{"formula": "triclinic Hg6S2TeSe3", "sg": "P1", "xc": "CAM-B3LYP", "remark": "doubtful: it includes the strain energy of another functional's geometry", "E_mix (ref. Hg3SSe2 and Hg3STe2, both Cmc21) [meV atom⁻¹]": -13.15}
{"formula": "rhombohedral Cu2ZrCl6", "sg": "R3", "xc": "rVV10", "softest optical mode frequency at q = 0 (negative if unstable) [1/cm]": 54.09}
{"formula": "cubic CrIr3", "sg": "Pm-3m", "xc": "PBEsol+DMFT", "max. long-lived d moment (PM state) [μB]": 1.089, "largest equal-time local magnetic moment of any d shell [μB]": 2.305, "quasiparticle mass enhancement factor m*/mb": 1.792}
{"formula": "tetragonal Cu2CoHfSe4", "sg": "I-42m", "xc": "PBEsol+DMFT", "max. long-lived d moment (PM state) [μB]": 2.767, "largest equal-time local magnetic moment of any d shell [μB]": 2.822}
{"formula": "cubic Ni2AuSn", "sg": "Fm-3m", "xc": "LDA", "remark": "without LO-TO splitting", "highest phonon wavenumber at q = 0 (without LO–TO splitting) [1/cm]": 205}
{"formula": "trigonal Sn3BiSbSe6", "sg": "P312", "xc": "r2SCAN+rVV10", "mean density of states in a window of roughly ±0.4 eV centred on EF [states/eV per atom]": 0.141}
{"formula": "C49 zirconium disilicide", "case": "+1.5% uniaxial deformation along [100]", "xc": "WC", "mean density of states in a window of roughly ±0.2 eV centred on EF [states/eV per atom]": 0.271}
{"formula": "η-AuSn4", "sg": "Ccce", "case": "-1.6% uniaxial deformation along [001]", "xc": "LDA (VWN)", "mean density of states in a window of roughly ±0.2 eV centred on EF [states/eV per atom]": 0.465}